| crystal | symmetry | system | functional | remark | result |
|---|---|---|---|---|---|
| tetragonal MgTi2Mo (110) surface | P4/mmm | slab thickness = 9.1 Å | PBEsol | - | specific surface energy 1.9 J/m^2 |
| hexagonal IrPd5 (11-20) surface | P-6m2 | slab thickness = 4.1 Å | r2SCAN | - | density of states within about 0.2 eV of the Fermi energy 1.706 states/eV per atom |
| monoclinic Ti5MnIr6 | P2/m | - | MACE-MPA-0 (machine-learned potential) | not the ground state | lowest optical-branch frequency at the BZ center (negative for an imaginary mode) 59.52 cm^-1 |
| rhombohedral Y3Au2Al7 | R-3m | substitutional Li impurity at the Au site, 25% Li-doped | WC | - | density of states within about 0.4 eV of the Fermi energy 0.386 states/eV per atom |